First-principles data

AM05 predicts that B19 WIr has a density of states within about 0.4 eV of the Fermi energy of 0.615 states/eV per atom.

r²SCAN gives ScCoBC [Pmm2] (2/2 SL) a volume per atom of 11.0 Å^3/atom.

GGA-PBEsol predicts that ZrNbC [P3m1] (1/1 SL) has a calculated band gap of 0.00 eV.

PBEsol+D3(BJ) predicts that La2AgAuO4 [P-1] (1/1 SL) (remark: doubtful) has a hole conductivity effective mass (directional harmonic mean) of 0.840 m₀.

PET-MAD-S 1.6 (machine-learned potential) predicts that Ag3Au3Sn2 [Pmn2_1] (2/2 SL) has an isotropic shear modulus μ (Hill approximation) of 15.26 GPa, a Hill Young's modulus EH of 43.19 GPa, a Poisson's ratio from the Hill-averaged bulk and shear moduli of 0.415, a vL (polycrystal) of 2.899 km s⁻¹, a vt (polycrystal) of 1.107 km s⁻¹ and a Debye temperature from elastic constants of 139.6 K.

MS1 gives Y6Ru4ZnCd [P4/mmm] (2/2 SL) (remark: doubtful: differences from other cells or methods may come from unequal k-meshes, smearings or other settings) a density of states within about 0.4 eV of the Fermi energy of 0.603 states/eV per atom.

BLYP predicts that MnCuCo4Sn2 [P4/mmm] (1/1 SL) has a net magnetic moment μ of 0.50 Bohr magnetons per atom.

HSE gives ScGaNb2O8 [P-1] (2/2 SL) a crystal density of 5.351 g/cc, a mean nearest-neighbor separation of 1.922 angstrom, a lattice constant a of 4.711 angstrom, a cell length b of 5.633 angstrom, a unit-cell parameter c of 10.02 angstrom and an avg. distance from Sc to its 6 NNs of 2.111 angstrom.

r²SCAN gives Cu2InAlS2TeSe [P1] (2/2 SL) a me* of 0.15 m₀.

PBEsol+DMFT predicts that ordered Ta1.5Nb1.5Zn [R32] (1/1 SL) has a largest local d moment surviving at long times in the paramagnet of 0.191 μB, a highest instantaneous on-site magnetic moment of the d electrons of 1.750 μB and a mass enhancement m*/m of 1.085.

MS-PBEl predicts that Nb2Fe [I4/mcm] (remark: doubtful: it includes the strain energy of another functional's geometry) has an E_f of -0.02 eV atom⁻¹.

HSE gives body-centered cubic silver a density of states within about 0.4 eV of the Fermi energy of 0.241 states/eV per atom.

GGA-PBEsol gives TiIrRhZn [F-43m] an E_f of -0.75 eV atom⁻¹.

GGA-PBEsol gives FeRuAl2 [P4/mmm] an E_f of -0.49 eV atom⁻¹.

vdW-DF2 gives Ti2CoRhCu2 [Amm2] (1/1 SL) a density of states within about 0.4 eV of the Fermi energy of 0.572 states/eV per atom.

PET-OMat-S (machine-learned potential) gives RuWO4 [P-421m] (2 + 2 superlattice) a bulk modulus K of 235 GPa.

PBEsol+SOC predicts that M'-gadolinium tantalate has a largest local magnetic moment (spin contribution) of 6.742 μB and a largest magnitude of the atomic orbital moment μL of 0.015 μB.

SevenNet-l3i5 (machine-learned potential) predicts that CaYPd4Si2P2 [P4mm] (1/1 SL) has a volume per atom of 17.1 Å^3/atom.

GGA-PBEsol predicts that Rh2AlIn [P-3m1] (3 + 3 superlattice) has a volume per atom of 14.8 Å^3/atom.

r²SCAN gives VMoB3 [C2/m] (2/2 SL) a density of states within about 0.4 eV of the Fermi energy of 0.370 states/eV per atom.

optB86b-vdW gives A15 Cr3Pt [Pm-3n] (remark: doubtful: it includes the strain energy of another functional's geometry) an E_f of -0.01 eV atom⁻¹.

mBJ gives Cu2AlGaS4 [I-4] (1/1 SL) an absorption edge at α = 10 μm⁻¹ of 2.840 eV, an optical reflectivity at a wavelength of 589 nm of 20.70 %, a 589 nm refractive index of 2.669, a k (589 nm) of 0.044, a 193 nm refractive index of 2.644 and a k (193 nm) of 1.476.

SevenNet-0 (machine-learned potential) predicts that LiLuPdGe [F-43m] has an isotropic shear modulus μ (Hill approximation) of 11.68 GPa, a Hill Young's modulus EH of 33.57 GPa, a stiffness matrix element C11 of 91.03 GPa, a stiffness matrix element C12 of 87.07 GPa, a stiffness matrix element C44 of 30.12 GPa and a Poisson's ratio from the Hill-averaged bulk and shear moduli of 0.437.

GGA-PBEsol predicts that TiNbAl2 [P4/mmm] (1/1 SL) has a bulk modulus K of 137 GPa.